Computed values

When one impact of a neutral 25 eV Ne atom on F-modified Si(100) (13.5 F nm⁻² added to the bare p(2×2) buckled-dimer reconstruction) (θi = 0°, aimed at a spot 0.1 Å from the highest-lying Si atom, trajectory line 1.30 Å from F lying 0.8 Å above the top and 1.50 Å from F lying 0.6 Å above the top, T = 0 K, depth counted down from the host's highest atom, negative above it) is calculated with r²SCAN molecular dynamics (remark: one trajectory, not a mean), the slab kinetic energy at 0.8 fs is 0.00 eV, the slab kinetic energy at 5 fs is 0.00 eV, the slab kinetic energy at 9.3 fs is 0.05 eV, the slab kinetic energy at 14.1 fs is 1.51 eV, the slab kinetic energy at 17.6 fs is 6.89 eV and the slab kinetic energy at 24.9 fs is 11.92 eV.